Simulation summary

| compound | space group | theory | result |
|---|---|---|---|
| Bi3SbS6 | P2_1/m | HSE06 with spin-orbit coupling | theoretical E_g 1.20 eV |
| ZnCa2As2 (101) surface | Ibam | r²SCAN | surface energy 0.69 J/m2 |